DFT results

We ran PET-OMat-S (machine-learned potential) on VWO₅ (vanadium tungsten oxide) (space group No. 107) and found that its lowest optical phonon at the zone centre (negative if imaginary) is -556.2 cm⁻¹.
When intermetallic RhCuAl (space group No. 69) is calculated with DFT-PBE, the density of states within about 0.2 eV of the Fermi level is 0.608 states/eV per atom.
When BeCo₃O₄ (beryllium cobalt oxide) (space group No. 121) is calculated with WC (remark: not the ground state), the magnetic moment is 1.06 μB/atom.
When Ga5YN6 (space group P3m1) is calculated with DFT-PBE, the formation energy is -0.52 eV/atom.